When IrFe5 in C2/m is calculated with PBEsol (remark: doubtful), the density of states within about 0.2 eV of the Fermi energy is 1.501 states/eV per atom.

We ran rev-vdW-DF2 on SnGeAs4Te8 in C2/m and found that its formation energy per atom is -0.06 eV atom⁻¹.